DFT results

When a Te_Re^{0} center in HfRe3S4Te4 (R3m) (24-atom supercell) is calculated with GGA-PBEsol, the density of states within about 0.4 eV of the Fermi energy is 0.472 states/eV per atom. We ran GGA-PBEsol on a Va_La^{0} center (site 2 of 2) in La3Ag3Zn8 (C2/m) (28-atom supercell) and found that its density of states within about 0.4 eV of the Fermi energy is 0.569 states/eV per atom. We ran AM05 on a Zn_Al center in WAl12 (Im-3) (on 1 of 24 sublattice sites) and found that its density of states within about 0.4 eV of the Fermi energy is 0.384 states/eV per atom. When hexagonal PdTe is calculated with MS0 (remark: doubtful), the density of states within about 0.4 eV of the Fermi energy is 0.427 states/eV per atom. We ran HSE12s on YPd5Al (P4/mmm) and found that its density of states within about 0.4 eV of the Fermi energy is 0.232 states/eV per atom. We ran TPSS on a Ni_Pd^{0} center in PdNi2S4 (I4_1/amd) (28-atom supercell) and found that its density of states within about 0.4 eV of the Fermi energy is 0.591 states/eV per atom. When a Co_W^{0} center in WMoRh2Co4 (Amm2) (32-atom supercell) is calculated with r²SCAN, the density of states within about 0.4 eV of the Fermi energy is 0.717 states/eV per atom, the spin polarization near the Fermi level is -16.65 %, the net spin magnetic moment per cell is 19.62 Bohr magnetons and the maximum local spin moment is 2.185 Bohr magnetons. When TiNi4Cu3 (Fmmm) is calculated with r2SCAN+SOC, the density of states within about 0.4 eV of the Fermi energy is 0.618 states/eV per atom. We ran DFT-LDA on a F_N center in H-phase Ti2AlN (on 1 of 8 sublattice sites) and found that its density of states within about 0.4 eV of the Fermi energy is 0.475 states/eV per atom. We ran r2SCAN+SOC on Ca2Zn3Ga4Al (P-4m2) and found that its density of states within about 0.4 eV of the Fermi energy is 0.272 states/eV per atom. When a Li_Cu center in CuFeCoGe2 (Pmma) (Li doping level: 25%) is calculated with r²SCAN, the density of states within about 0.4 eV of the Fermi energy is 0.550 states/eV per atom. We ran r²SCAN on a Co_Mn center (site 2 of 3) in Mn4CrO8 (C2/m) (on 1 of 8 sublattice sites) (remark: not the ground state) and found that its density of states within about 0.4 eV of the Fermi energy is 0.120 states/eV per atom, its spin polarization near the Fermi level is -5.89 %, its net spin magnetic moment per cell is 33.77 Bohr magnetons and its maximum local spin moment is 4.206 Bohr magnetons. We ran HSE03 on Sc5In2Al (Fmmm) and found that its density of states within about 0.4 eV of the Fermi energy is 0.864 states/eV per atom. When a Va_Co^{0} center in CoCu2Al4 (R-3m) (28-atom supercell) is calculated with r²SCAN, the density of states within about 0.4 eV of the Fermi energy is 0.376 states/eV per atom, the spin polarization near the Fermi level is -22.62 %, the net spin magnetic moment per cell is 3.321 Bohr magnetons and the maximum local spin moment is 1.172 Bohr magnetons. We ran HSE12s on a neutral Pt vacancy (14-fold site) in Ti5Pt3 (P-4m2) (32-atom cell) and found that its density of states within about 0.4 eV of the Fermi energy is 0.650 states/eV per atom. When a neutral Sr vacancy in Sr6Ga5N (R-3c) (24-atom cell) is calculated with HISS, the density of states within about 0.4 eV of the Fermi energy is 0.316 states/eV per atom. When a Bi_Sb center (site 3 of 4) in La4Ni3Sb8 (P-4m2) (Bi doping level: 12.5%) is calculated with GGA-PBEsol, the density of states within about 0.4 eV of the Fermi energy is 0.590 states/eV per atom. We ran HISS on a Sb_Se center (site 2 of 4) in TiHf2TaSe8 (P2/m) (on 1 of 16 sublattice sites) and found that its density of states within about 0.4 eV of the Fermi energy is 0.214 states/eV per atom. When Zr4C2PSe (P-6m2) is calculated with BEEF-vdW, the density of states within about 0.4 eV of the Fermi energy is 0.363 states/eV per atom. When a Ta_Sn center in delta-AuSn (on 1 of 16 sublattice sites) is calculated with r²SCAN, the density of states within about 0.4 eV of the Fermi energy is 0.402 states/eV per atom. When BaLa3Sr4Zn2 (Amm2) is calculated with GGA-PBEsol, the density of states within about 0.4 eV of the Fermi energy is 1.259 states/eV per atom and the energy of mixing ΔE_mix (reference states: Ba2Sr2Zn and La2Sr2Zn, both in space group I4/mmm) is 12.65 meV atom⁻¹. We ran r2SCAN+D3(BJ)-ATM on a C_i^{0} center in Cu3Sn (I4/mmm) (32-atom supercell) and found that its density of states within about 0.4 eV of the Fermi energy is 0.289 states/eV per atom. We ran rVV10 on a Sb_Ge center in Mn2Ni3Ge (R-3m) (on 1 of 4 sublattice sites) and found that its density of states within about 0.4 eV of the Fermi energy is 0.713 states/eV per atom, its spin polarization near the Fermi level is -27.64 %, its net spin magnetic moment per cell is 33.38 Bohr magnetons and its maximum local spin moment is 3.548 Bohr magnetons. We ran HSEsol on a Si_Sb center in CaPtSb (Pnma) (on 1 of 8 sublattice sites) and found that its density of states within about 0.4 eV of the Fermi energy is 0.301 states/eV per atom. When dhcp FeH is calculated with GGA-PBEsol, the density of states within about 0.4 eV of the Fermi energy is 0.649 states/eV per atom, the spin polarization near the Fermi level is -2.38 % and the maximum local spin moment is 1.940 Bohr magnetons. We ran GGA-PBEsol on ZrPd5Ga (P4/mmm) and found that its density of states within about 0.4 eV of the Fermi energy is 0.209 states/eV per atom. When a Va_Ag^{0} center (site 5 of 5) in Ag7Te3Se (Cm) (33-atom supercell) is calculated with DFT-LDA, the density of states within about 0.4 eV of the Fermi energy is 0.402 states/eV per atom. When BaGe2 (Cmmm) is calculated with DFT-LDA, the density of states within about 0.4 eV of the Fermi energy is 0.496 states/eV per atom. When In5Al (Cmmm) is calculated with rev-vdW-DF2 (remark: doubtful), the density of states within about 0.4 eV of the Fermi energy is 0.476 states/eV per atom. We ran HSE on Ge2Si3C3 (Pm) and found that its density of states within about 0.4 eV of the Fermi energy is 0.154 states/eV per atom. We ran HSE12s on Ti substituting for Hf (site 3 of 5) in Hf5ZrC3N3 (P3m1) (1 in 15) and found that its density of states within about 0.4 eV of the Fermi energy is 0.187 states/eV per atom. We ran GGA-PBEsol on Fe2AlGe (P4/mmm) and found that its density of states within about 0.4 eV of the Fermi energy is 0.876 states/eV per atom, its maximum local spin moment is 0.000 Bohr magnetons and its spin polarization near the Fermi level is -2.68 %.